First-principles data

Mo in Im-3m, Cu_Mo-C_i pair, 108-site supercell, 1.89 Å apart, sharing 4 host neighbours, C beside 5 Mo; r²SCAN; d_min(C-Mo) 2.02 angstrom